Simulation summary

* Mo3Al in Pm-3n: PBEsol on r2SCAN geometries ΔHf -0.2 eV atom⁻¹